Simulation summary

Sb at the (10$\bar{1}$2)[1$\bar{2}$10] symmetric tilt grain boundary of hcp Ru, area per solute atom of 0.69 nm² by PBEsol (remark: the same calculation in r2SCAN missed its lab check) -> segregation energy from a substitutional site in bulk Ru (negative if bound) (most stable site) -0.42 eV